A surface Al atom (bonded to 4 O and F, and to O of the adsorbate; 1.7 Å below the adsorbate-free surface's top heavy atom) beside intact adsorbed HCOOH on amorphous Al2O3 with 7.2 F per nm² (coverage 0.90 per nm²) was studied in HSE06 ΔSCF on r2SCAN+rVV10 geometries (remark: its lab check passed, but had no case like this; one small patch, and a learned potential made the glass; the surface is metastable, as it has a lower form; its calibration, in a metal, may not carry over), where its E_B(Al 2p3/2) (adsorbate-free surface E_vac = 0, calibrated to one experimental line) equals 81.95 eV.